{"compound": "Fe2CoPtNi2", "space_group": "P4mm", "method": "DFT-PBEsol", "lowest optical phonon at the zone centre (negative if imaginary) [cm⁻¹]": 79.20}
{"compound": "La2ZnO2", "space_group": "I4/mmm", "method": "mBEEF", "volume [Å³ per atom]": 22}
{"compound": "trilead tetraoxide", "space_group": "Pbam", "system": "uniaxial [010] strain of +4.5%, laterally clamped", "method": "DFT-r2SCAN", "lowest optical phonon at the zone centre (negative if imaginary) [cm⁻¹]": 28.99, "mean electronic relative permittivity": 5.736, "long-wavelength refractive index (mean over directions)": 2.395, "experiment": "unstrained Pb3O4 (minium): refractive index = 2.42 (at 589 nm, single value)"}
{"compound": "CaLuCo2Ge2", "space_group": "C2/m", "method": "DFT-PBEsol", "volume [Å³ per atom]": 17}
{"compound": "Nb3IrNi2", "space_group": "P4/mmm", "system": "on the lattice of Nb3IrPt2", "method": "MS0", "density of states within about 0.2 eV of the Fermi level [states/eV per atom]": 0.953}
{"compound": "YScPd2", "space_group": "Fm-3m", "method": "DFT-r2SCAN", "formation energy [eV per atom]": -0.9}
{"compound": "ordered Rb0.5Na0.5LiS", "space_group": "P4mm", "method": "HSE12", "calculated band gap [eV]": 3.6}
{"compound": "ordered In0.25Ga0.75Se0.875S0.125", "space_group": "P3m1", "system": "ε_biax = +1% in the (0001) plane", "method": "PET-MAD-S 1.6+D3(BJ) (machine-learned potential)", "volume [Å³ per atom]": 26}